DFT results

We ran r²SCAN with half a core hole on an O atom (neighbours Ga at 1.90 Å (which has 5 O), Zn at 2.16 Å (4 O), In at 2.16 Å (5 O), Zn at 2.17 Å (5 O); 2.49 Å from the defect) at an O vacancy (charge +2; the missing O was bonded to 3 In and 1 Ga; nearest metals In at 2.3 Å, In at 2.3 Å, Ga at 2.5 Å, In at 2.6 Å and In at 3.4 Å) in a-InGaZnO (In:Ga:Zn = 5:1:3) (remark: such values missed their lab check; a learned potential made the glass) and found that its O K-edge absorption onset shift relative to the same atom without the defect is -0.11 eV and its shift in the center of gravity of the O K-edge absorption relative to the same atom without the defect is -0.43 eV.

When an ordered monolayer of the phosphonic acid C4H11O3P (R-PO(OH)2 → RPO3* + H2, R = butyl) on bare TiN(100) (4.48 molecules per nm², 2 per cell) is calculated with optB88-vdW on rev-vdW-DF2 geometries (remark: not checked against measurements), the average reaction energy per adsorbate (uncoated surface and gas as reference, negative = favourable) is -3.25 eV.

When the etch step *WCl3 + *Cl → WCl4(g) (the W is an adatom, and takes Cl from the terrace) on W(110) with 0.9×10¹⁴ cm⁻² Cl adsorbed on the terrace (1.13 nm² cell) is calculated with r²SCAN+rVV10 (remark: not checked against measurements; a structure isn't fully relaxed; the open-shell product is less sure), the E_des (from the most stable adsorbed form found) is 5.56 eV.

We ran PBEsol on the Σ43 (761)[-111] symmetric tilt grain boundary in diamond-cubic Si (remark: from thin grains and few k-points, so it can be tenths of an eV off; may depend on the cell's size) and found that its highest occupied level relative to the bulk valence band maximum is -0.02 eV and its lowest unoccupied level relative to the bulk conduction band minimum is 0.11 eV.